[RPBE at r²SCAN's lattice] hafnon (hafnium silicate), H_i–N_O, charge 0, C1 symmetry, local vibrational mode: the highest of 3, mainly a stretch of N-H: harmonic wavenumber ν̃ = 3304 cm⁻¹
[r²SCAN+rVV10] amorphous SiO2 with 4.1 OH per nm², band of the O-H stretch of hydrogen-bonded OH bonded to Si (the higher in wavenumber of 2 such; one mode per cell) at the reacting site before the step O-H* + O-SiCl3* → (O)2SiCl2* + HCl (earlier: SiCl4 binds at O-H and loses Cl as HCl), 1.5 nm² cell (remark: such values missed their lab check in r2SCAN+rVV10; one small patch, and a learned potential made the glass): band position (harmonic approximation) = 3745 cm⁻¹, harmonic frequency ω of the deuterated analog (D for H) = 2726 cm⁻¹
[r²SCAN+rVV10] NH2/NH-terminated β-Si3N4(0001) (6.0 NH2 nm⁻², 6.0 NH nm⁻²), band of the bend of NH bonded to two Si (the lower in wavenumber of 2 such; 2 modes per cell) at the reacting site before the step N-H* + MoCl5 → N-MoCl4* + HCl, 1.5 nm² surface cell (remark: such values missed their lab check in r2SCAN+rVV10): intensity-weighted harmonic frequency ΣI_iω_i/ΣI_i = 778 cm⁻¹
[DFT (PBEsol)] ZnO(0001) (wurtzite, hydroxylated, bridging OH 5.6/nm²), band of the O-H stretch of OH bonded to Mo and Zn (one mode per cell) at the reacting site after the step O-H* + MoO2Cl2 → O-MoO2Cl* + HCl, 1.1 nm² surface cell (remark: such values missed their lab check in r2SCAN+rVV10; the slab has an unscreened polarization field; the product may have lower forms): band position (harmonic approximation) = 3644 cm⁻¹
[DFT (PBEsol)] m-HfO2(-111) surface without adsorbates, band of the C-H stretch of CH3 bonded to N (the highest in wavenumber of 3 such; one mode per cell) at the reacting site after the step SiMe3(NMe2) → SiMe3* + NMe2*, 1.3 nm² surface cell (remark: such values missed their lab check in r2SCAN+rVV10; the product may have lower forms): band position (harmonic approximation) = 3068 cm⁻¹
[DFT (r2SCAN)] diamond-cubic germanium in Fd-3m, Sn_Ge–Si_Ge, at the measured lattice, charge 0, C3v symmetry, local vibrational mode: the highest of 2, 2-fold degenerate: harmonic wavenumber ν̃ = 389 cm⁻¹, harmonic wavenumber for a supercell of 64 lattice sites with single-k-point sampling = 396 cm⁻¹, harmonic wavenumber for ²⁸Si → ³⁰Si isotopic substitution at the Si atom of the defect = 379 cm⁻¹
[rev-vdW-DF2] Si(001)-(2×1) surface covered with adsorbed hydrogen, band of the Ge-B stretch of BH2 bonded to two Ge (mixed with the skeletal bend at Ge bonded to B, Ge and two Si; the lower in wavenumber of 2 such; one mode per cell) at the reacting site after the step BH3(g) + H* → BH2* + H2(g) (at a surface Ge atom next to Ge), 2.4 nm² surface cell (remark: the product may have lower forms): band position (harmonic approximation) = 341 cm⁻¹
[HSE06 at r²SCAN's lattice] 4H-SiC in P63mc, P on C's site next to interstitial H, 4H polytype, charge 0, Cs symmetry, local vibrational mode: the 2nd highest of 3: harmonic wavenumber ν̃ = 1462 cm⁻¹
[r²SCAN+rVV10] chlorinated α-Al2O3(0001), with 5.1 terminal Cl and 5.1 bridging OH per nm², band of the bend of OH bonded to three Al (the higher in wavenumber of 2 such; 7 modes per cell), 1.4 nm² surface cell (remark: such values missed their lab check in r2SCAN+rVV10): intensity-weighted harmonic frequency ΣI_iω_i/ΣI_i = 1092 cm⁻¹, harmonic frequency ω of the deuterated analog (D for H) = 820 cm⁻¹
[ωB97X-D3(BJ)] gaseous B(CO)⁺, singlet, cation of: carbonylboron: harmonic vibrational frequency of mode 1 of 4 (ascending order) = 196 cm⁻¹, harmonic vibrational frequency of mode 2 of 4 (ascending order) = 200 cm⁻¹, harmonic vibrational frequency of mode 3 of 4 (ascending order) = 345 cm⁻¹, harmonic vibrational frequency of mode 4 of 4 (ascending order) = 2365 cm⁻¹
[PBEsol at r²SCAN's lattice] ordered Hf0.5Zr0.5O2 in Pc, H_i–Al_Zr, polar orthorhombic phase, Hf and Zr in alternate (001) planes, charge 0, C1 symmetry, local vibrational mode: the highest of 2 found about its light atoms, mainly a stretch of O-H (remark: further local modes may be missing; rough, as the stretch pulls hard on its neighbours): harmonic wavenumber ν̃ = 3243 cm⁻¹
[rev-vdW-DF2] otherwise H-terminated Si0.5Ge0.5(001)-(2×1), band of the rock of SiH3 bonded to Si (mixed with the motion of the slab's own bonds; 4 modes per cell) at the reacting site after the step Si2H6(g) → SiH3* + SiH3* (at the two atoms of one dimer (bare Si and bare Si)), 2.5 nm² surface cell (remark: the product may have lower forms): intensity-weighted harmonic frequency ΣI_iω_i/ΣI_i = 499 cm⁻¹
[DFT (PBEsol)] hydroxylated MgO(111), with 13.1 bridging OH per nm², band of the O-H stretch of OH bonded to three Mg (6 modes per cell) at the reacting site before the step O-H* + MoO2Cl2 → O-MoO2Cl* + HCl, 0.9 nm² cell (remark: such values missed their lab check in r2SCAN+rVV10): intensity-weighted harmonic frequency ΣI_iω_i/ΣI_i = 3822 cm⁻¹
[DFT (r2SCAN)] β-gallium(III) oxide, H_i, charge +1, Cs symmetry, local vibrational mode: the highest of 3, mainly a stretch of O-H (remark: rough, as the stretch pulls hard on its neighbours): harmonic wavenumber ν̃ = 2036 cm⁻¹, harmonic LVM frequency ω after D-for-H substitution at the defect = 1507 cm⁻¹, harmonic vibrational frequency with ¹⁸O substituted for ¹⁶O at an O site 1.06 Å from the defect H atom = 2027 cm⁻¹
[r²SCAN+rVV10] bare AlN(10-10), band of the antisymmetric C-H stretch of CH3 bonded to Si (the lower in wavenumber of 2 such; 2 modes per cell) at the reacting site after the step SiMe3(NMe2) → SiMe3* + NMe2*, 0.9 nm² surface cell (remark: the product may have lower forms): intensity-weighted harmonic frequency ΣI_iω_i/ΣI_i = 3089 cm⁻¹, ν_anh (Morse estimate) = 2963 cm⁻¹, harmonic frequency ω of the deuterated analog (D for H) = 2284 cm⁻¹
[DFT (r2SCAN)] wurtzite gallium nitride in P63mc, H_i–Sn_Ga, charge 0, Cs symmetry, local vibrational mode: the 2nd highest of 3: harmonic wavenumber ν̃ = 1305 cm⁻¹, harmonic wavenumber for a supercell of 72 lattice sites with single-k-point sampling = 1316 cm⁻¹, harmonic LVM frequency ω after D-for-H substitution at the defect = 955 cm⁻¹
[ωB97X-D3(BJ)] gaseous GeFBr⁻, doublet, anion of: bromofluorogermylene: harmonic vibrational frequency of mode 1 of 3 (ascending order) = 143 cm⁻¹, harmonic vibrational frequency of mode 2 of 3 (ascending order) = 223 cm⁻¹, harmonic vibrational frequency of mode 3 of 3 (ascending order) = 550 cm⁻¹
[ωB97X-D3(BJ)] gaseous AlHI2, name: hydridodiiodoaluminium: harmonic vibrational frequency of mode 1 of 6 (ascending order) = 78 cm⁻¹, harmonic vibrational frequency of mode 2 of 6 (ascending order) = 320 cm⁻¹, harmonic vibrational frequency of mode 3 of 6 (ascending order) = 425 cm⁻¹, harmonic vibrational frequency of mode 4 of 6 (ascending order) = 438 cm⁻¹, harmonic vibrational frequency of mode 5 of 6 (ascending order) = 632 cm⁻¹, harmonic vibrational frequency of mode 6 of 6 (ascending order) = 2014 cm⁻¹
[PBEsol at r²SCAN's lattice] monoclinic zirconium dioxide in P21/c, Ti_Zr–Si_Zr, charge 0, C1 symmetry, local vibrational mode: the highest of 3, mainly a stretch of O-Si (remark: its lab check passed, but had no case like this; the structure may be metastable in r2SCAN): harmonic wavenumber ν̃ = 881 cm⁻¹
[ωB97X-D3(BJ)] gaseous ZrClI, name: chloroiodozirconium: harmonic vibrational frequency of mode 1 of 3 (ascending order) = 35 cm⁻¹, harmonic vibrational frequency of mode 2 of 3 (ascending order) = 226 cm⁻¹, harmonic vibrational frequency of mode 3 of 3 (ascending order) = 393 cm⁻¹
[ωB97X-D3(BJ)] gaseous Zn(OH), name: hydroxozinc: harmonic vibrational frequency of mode 1 of 3 (ascending order) = 594 cm⁻¹, harmonic vibrational frequency of mode 2 of 3 (ascending order) = 696 cm⁻¹, harmonic vibrational frequency of mode 3 of 3 (ascending order) = 3891 cm⁻¹